low-density amorphous InGaZnO4 (4.75 g/cm³), In atom (bonded to 5 O; 3.56 Å from the defect) at interstitial H (charge -1; as H on metal; nearest metals Ga at 1.6 Å, Zn at 2.4 Å, Ga at 3.3 Å, Zn at 3.4 Å and Zn at 3.5 Å); r2SCAN meta-GGA (remark: such values missed their lab check, which had only other elements; a learned potential made the glass; usually not the lowest form at this charge); quadrupole coupling C_Q of ¹¹⁵In: 339 MHz; field-gradient asymmetry η: 0.28